First-principles data

Formula	Space group	Case	Theory	Remark	Result
Ti-Nb-Ru compound TiNbRu4	F-43m	-	PBEsol	doubtful	N(E) within ~0.2 eV of EF 1.181 states/eV per atom
CuScO2	P4/mmm	-	PBE	-	N(E) within ~0.2 eV of EF 0.311 states/eV per atom; Fermi-surface average of vF 5.050 10⁵ m/s
Ba2BiNbO6	P4/mmm	at 4 GPa	LDA	-	N(E) within ~0.2 eV of EF 0.144 states/eV per atom
palladium nickel germanide PdNi3Ge4	Pm	-	LDA	-	N(E) within ~0.2 eV of EF 0.297 states/eV per atom
ordered Mg0.5Hg0.5Se	P4/mmm	at a pressure of 1.5 GPa	r2SCAN	-	N(E) within ~0.2 eV of EF 0.237 states/eV per atom; Fermi-surface average of vF 5.921 10⁵ m/s
hafnium molybdenum nitride HfMoN2	Pnnm	+1% strain along [010], no Poisson relaxation	PBE	-	N(E) within ~0.2 eV of EF 0.413 states/eV per atom
BeZn2Se3	Immm	-	PBE	doubtful	N(E) within ~0.2 eV of EF 0.208 states/eV per atom
tetra-auricupride (AuCu)	-	-	PBE	-	N(E) within ~0.2 eV of EF 0.315 states/eV per atom; Fermi-surface average of vF 11.12 10⁵ m/s